CuPt-ordered GaAlAs2 (space group R3m), (11-20) surface, 8.0 Å film | MS2 | calculated band gap: 1.26 eV
PbSnSeS2, sheet | rev-vdW-DF2 | calculated band gap: 0.00 eV
In2GaSb2As (space group Imm2, no. 44) | HSEsol (remark: doubtful: the step to a band edge, which was taken from another method's bands, may not hold here) | calculated band gap: 0.00 eV
TiCrC2 (10-10) surface (space group R-3m, no. 166), film 3.4 angstroms in thickness | r2SCAN meta-GGA (remark: doubtful) | calculated band gap: 0.00 eV